DFT-PBEsol gives Pd substituting for Ni in intermetallic Sc3NiZn2 (C2/m, monoclinic) (substituted fraction x = 1/4) a substitution energy of -0.81 eV.